Simulation summary

| Compound | Space group | Theory | Theoretical band-gap energy [eV] |
|---|---|---|---|
| NiPt3Zn4 | Cmmm | r2SCAN | 0.00 |
| Ag3In2(PO4)3 | Ia-3d | HSE06 | 3.60 |
| Mn4PtB4 | Immm | r2SCAN | 0.00 |
| Ca2LaGeS4Cl3 | Cmc21 | HSE06 | 3.57 |